RuPt5Pd4 (P4/mmm), (110) face, 7.7 Å thick film
functional: HSE12s
remark: doubtful
density of states within about 0.2 eV of the Fermi level: 0.909 states/eV per atom

Sc3IrRh2Sn3 (P-62m), (10-10) face, 12.8 Å thick film
functional: DFT-HSE06
density of states within about 0.2 eV of the Fermi level: 0.537 states/eV per atom

Cu3BiSe4 (Pmn21), Cd substituting for Cu (site 1 of 2), 1 in 12
functional: DFT-r2SCAN
substitution energy: -0.77 eV

Tl2PtCl5Br (I4mm), neutral vacant bromine site (Va_{Br}), 36-atom supercell, referenced to the pure elements
functional: GAM
remark: doubtful: it includes the strain energy of another functional's geometry
formation energy: 0.95 eV

ZrFeSb (P63mc), (10-10) face, 11.2 Å thick film
functional: r2SCAN+rVV10
magnetic moment: 0.64 μB per atom

Sr2CaI6, neutral vacant strontium site (Va_{Sr}) in a sheet, 45-atom supercell, referenced to the pure elements
functional: DFT (LDA)
remark: doubtful: it includes the strain energy of another functional's geometry
formation energy: 7.51 eV

Sr2Ta2O7 (strontium pyrotantalate) (Cmcm), bromine substituting for oxygen (Br_{O}) (site 4 of 5), substitution level 1/28
functional: r2SCAN+D3(BJ)
substitution energy: 4.15 eV

ZnHfN2 (P3m1)
functional: DFT-r2SCAN
volume: 12.0 Å³ per atom

HfAuAl (P31m), neutral vacant hafnium site (Va_{Hf}), 27-atom supercell, referenced to the pure elements
functional: DFT-HSE06
remark: doubtful: it includes the strain energy of another functional's geometry
formation energy: 2.82 eV

Cd6HgS4Se3 (R3m), neutral sulfur self-interstitial (S_{i}), 42-atom simulation cell
functional: DFT-HSE06
theoretical widest gap near the Fermi level: 1.256 eV
theoretical gap between filled and empty levels: 1.256 eV

TlSe-type InGaTe2 (I4/mcm), (100) face, 8.3 Å thick film
functional: HISS
electron affinity: 4.82 eV

Sn3SiO8 (P3m1)
functional: DFT-HSE06
theoretical band gap: 3.91 eV

CaTi2O4-type magnesium aluminate, niobium substituting for magnesium (Nb_{Mg}), substitution level 1/10
functional: DFT-PBEsol
substitution energy: 5.92 eV

WRh3 (P63/mmc)
functional: DFT-r2SCAN
density of states within about 0.4 eV of the Fermi level: 0.685 states/eV per atom

Mo2Ru3Ni (P3m1), (11-20) face, 8.1 Å thick film
functional: DFT-HSE06
work function: 4.19 eV

MgZn3V2O8 (R-3m)
functional: BEEF-vdW
magnetic moment: 0.14 μB per atom

chalcopyrite CuBSe2, bismuth substituting for copper (Bi_{Cu}), substitution level 1/10
functional: DFT-r2SCAN
substitution energy: 4.41 eV

Ti4Ru5Sn (P4/mmm), (101) surface, 9.0 Å film
functional: DFT-HSE06
remark: doubtful: it includes the strain energy of another functional's geometry
surface energy: 2.92 J/m²

HfTiMo2N2 (Imma)
functional: DFT-r2SCAN
theoretical band gap: 0.00 eV

Pb5SSe2Te2 (Cm), sodium substituting for lead (Na_{Pb}) (next to 2 S, 1 Se and 3 Te), substitution level 1/15
functional: DFT-HSE06
remark: doubtful: the cells may differ in a second way, such as a distortion that only some of them made, so their differences needn't come from the stated change
theoretical widest gap near the Fermi level: 1.069 eV

BaPtGa (P4/nmm), (100) face, 11.6 Å thick film
functional: HSE12s
work function: 2.76 eV

NiAsS (nickel arsenic sulfide) (Pca21), (100) face, 11.2 Å thick film
functional: DFT-r2SCAN
mean distance to the nearest neighbour: 2.294 Å
distance between the film's outermost nuclei: 9.905 Å
shortest distance between two atoms: 2.273 Å

Hf4Se3STe4 (Cm)
functional: PET-MAD-S 1.6 (machine-learned potential)
remark: doubtful: it includes the strain energy of another functional's geometry
formation energy: -1.30 eV per atom

W2Se3Te (P2/m), free-standing 2D crystal, 2 ML
functional: rVV10
cleavage energy: 0.48 J/m²

MgPb3Sn2Te6 (P-1), neutral Pb vacancy (site 2 of 2), 36-atom cell
functional: DFT-PBEsol
theoretical widest gap near the Fermi level: 0.612 eV
theoretical gap between filled and empty levels: 0.000 eV

GaAlSe3 (R3c), neutral vacant gallium site (Va_{Ga}), 30-atom supercell, referenced to the pure elements
functional: WC
remark: doubtful: it includes the strain energy of another functional's geometry
formation energy: 3.20 eV

Mg3La3Au2In (P-62m)
functional: DFT-PBEsol
lowest optical phonon at the zone centre (negative if imaginary): 67.81 cm⁻¹

CaIrSn (P31m), neutral vacant iridium site (Va_{Ir}) (next to 6 Ca and 3 Sn), 27-atom simulation cell
functional: rev-vdW-DF2
density of states within about 0.4 eV of the Fermi level: 0.496 states/eV per atom

Cs2HgSnTe4 (I-42m), (100) surface, 9.0 Å film
functional: DFT-r2SCAN
surface energy: 0.18 J/m²

As2OS2 (C2/m)
functional: r2SCAN+D3(BJ)
formation energy: -0.49 eV per atom

K2MgCl2I2 (I4/mmm), neutral vacant potassium site (Va_{K}), 35-atom simulation cell
functional: DFT-r2SCAN
mean outward shift of the defect site's first shell of neighbours: 0.044 Å
largest shift of a host atom: 0.121 Å

Heusler ScPd2In
functional: DFT-HSE06
theoretical band gap: 0.00 eV